Simulation summary

Hf2TiVN [No. 123]
functional: DFT (PBEsol)
ρλ perpendicular to the c-axis: 10.70 10⁻¹⁶ Ω m²
ρ × λ parallel to the c axis: 10.72 10⁻¹⁶ Ω m²
ν_H: 0.263
longitudinal wave velocity of the polycrystalline aggregate: 5.548 km/s
S-wave velocity of the polycrystalline material: 3.147 km/s
Debye temperature (elastic): 418.0 K

Cu3Rh2Pt [No. 156]
functional: DFT (PBEsol)
ρλ perpendicular to the c-axis: 5.553 10⁻¹⁶ Ω m²
ρ × λ parallel to the c axis: 10.27 10⁻¹⁶ Ω m²
ν_H: 0.319
longitudinal wave velocity of the polycrystalline aggregate: 5.239 km/s
S-wave velocity of the polycrystalline material: 2.699 km/s
Debye temperature (elastic): 383.6 K

CaCoRuGe2 [I-4m2]
functional: DFT (PBEsol)
ρλ perpendicular to the c-axis: 16.86 10⁻¹⁶ Ω m²
ρ × λ parallel to the c axis: 11.50 10⁻¹⁶ Ω m²
ν_H: 0.283
longitudinal wave velocity of the polycrystalline aggregate: 5.246 km/s
S-wave velocity of the polycrystalline material: 2.884 km/s
Debye temperature (elastic): 373.9 K

CaScSe2 [No. 123]
functional: r2SCAN meta-GGA
ρλ perpendicular to the c-axis: 17.14 10⁻¹⁶ Ω m²
ρ × λ parallel to the c axis: 18.81 10⁻¹⁶ Ω m²